Simulation summary

r²SCAN gives Bi2MgPt2Zr (I-42d, No. 122) a CIE L* of 75, a redness (a*) of -1, a yellowness (b*) of 1 and a C* (CIELAB color) of 1. r²SCAN gives Au3Ca2CuGa4 (P-4m2, No. 115) a CIE L* of 87, a redness (a*) of -3, a yellowness (b*) of 6 and a C* (CIELAB color) of 6. r²SCAN gives La2Rh2Zn (Immm, No. 71) a CIE L* of 74, a redness (a*) of -1, a yellowness (b*) of 0.00 and a C* (CIELAB color) of 1. r²SCAN predicts that Al2Ga3Sr3 (Cmcm, No. 63) has a CIE L* of 79, a redness (a*) of 1, a yellowness (b*) of -3 and a C* (CIELAB color) of 4. r²SCAN predicts that Au2SrZn2 (I4/mmm, No. 139) has a CIE L* of 87, a redness (a*) of 1, a yellowness (b*) of -2 and a C* (CIELAB color) of 2. r²SCAN gives C2InNb4Se (P-6m2, No. 187) a CIE L* of 75, a redness (a*) of 1, a yellowness (b*) of -1 and a C* (CIELAB color) of 1. r²SCAN predicts that CuLa2Mg4Pd (Amm2, No. 38) has a CIE L* of 85, a redness (a*) of 0.00, a yellowness (b*) of 3 and a C* (CIELAB color) of 3. r²SCAN predicts that Al12Cu7Mg2 (P-6, No. 174) has a CIE L* of 88, a redness (a*) of 2, a yellowness (b*) of -2 and a C* (CIELAB color) of 3.